Simulation summary

1. non-crystalline (Ta2O5)0.418(BaO)0.397(GeO2)0.184: r2SCAN+rVV10 (remark: a learned potential made the glass) mass density ρm 6.588 g/cm3, tensile modulus 63.8 GPa, avg. CN of cations 6.07, avg. bond length 2.260 angstrom, formation energy relative to the pure elements -2.99 eV atom⁻¹
2. non-crystalline Ge21As28Sb21Se30 (at.%): r2SCAN+rVV10 (remark: a learned potential made the glass) mass density ρm 5.113 g/cm3, tensile modulus 30.8 GPa, average coordination number 2.95, avg. bond length 2.550 angstrom, formation energy relative to the pure elements -0.0249 eV atom⁻¹
3. non-crystalline (ZrO2)0.494(La2O3)0.124(SiO2)0.225(HfO2)0.157: r2SCAN+rVV10 (remark: a learned potential made the glass) mass density ρm 5.673 g/cm3, tensile modulus 101 GPa, avg. CN of cations 6.06, avg. bond length 2.158 angstrom, formation energy relative to the pure elements -3.56 eV atom⁻¹
4. non-crystalline Al0.65Si0.35O1.26N0.28: r2SCAN+rVV10 (remark: a learned potential made the glass) mass density ρm 2.981 g/cm3, tensile modulus 149 GPa, avg. CN of cations 4.36, avg. bond length 1.778 angstrom, formation energy relative to the pure elements -2.71 eV atom⁻¹
5. non-crystalline Ge34As23S43 (at.%): r2SCAN+rVV10 (remark: a learned potential made the glass) mass density ρm 3.728 g/cm3, tensile modulus 29.5 GPa, average coordination number 2.89, avg. bond length 2.351 angstrom, formation energy relative to the pure elements -0.125 eV atom⁻¹
6. non-crystalline Ag9Ge25Sb11Te55 (at.%): r2SCAN+rVV10 (remark: a learned potential made the glass) mass density ρm 5.912 g/cm3, tensile modulus 27.8 GPa, average coordination number 3.21, avg. bond length 2.790 angstrom, formation energy relative to the pure elements 0.0406 eV atom⁻¹
7. non-crystalline Si50Se40Ge10: r2SCAN+rVV10 (remark: a learned potential made the glass) mass density ρm 3.464 g/cm3, tensile modulus 44.5 GPa, average coordination number 3.19, avg. bond length 2.349 angstrom, formation energy relative to the pure elements -0.118 eV atom⁻¹
8. non-crystalline In2O3–Ga2O3–Al2O3 (69 mol% In2O3, 21 mol% Ga2O3, 10 mol% Al2O3): r2SCAN+rVV10 (remark: a learned potential made the glass) mass density ρm 6.194 g/cm3, tensile modulus 103 GPa, avg. CN of cations 5.19, avg. bond length 2.072 angstrom, formation energy relative to the pure elements -1.96 eV atom⁻¹
9. amorphous Sb27Ge16Se57: r2SCAN+rVV10 (remark: a learned potential made the glass) mass density ρm 4.942 g/cm3, tensile modulus 19.8 GPa, average coordination number 2.67, avg. bond length 2.556 angstrom, formation energy relative to the pure elements -0.163 eV atom⁻¹
10. non-crystalline Ge29Se46S25 (at.%): r2SCAN+rVV10 (remark: a learned potential made the glass) mass density ρm 3.598 g/cm3, tensile modulus 14.7 GPa, average coordination number 2.58, avg. bond length 2.320 angstrom, formation energy relative to the pure elements -0.201 eV atom⁻¹
11. non-crystalline (Ta2O5)0.433(BaO)0.507(Al2O3)0.06: r2SCAN+rVV10 (remark: a learned potential made the glass) mass density ρm 6.739 g/cm3, tensile modulus 66.2 GPa, avg. CN of cations 6.35, avg. bond length 2.323 angstrom, formation energy relative to the pure elements -3.20 eV atom⁻¹
12. a-Fe59Hf18B23 (at.%): r2SCAN meta-GGA (remark: a learned potential made the glass) mass density ρm 9.391 g/cm3, average coordination number 11.8, avg. bond length 2.560 angstrom, formation energy relative to the pure elements -0.0772 eV atom⁻¹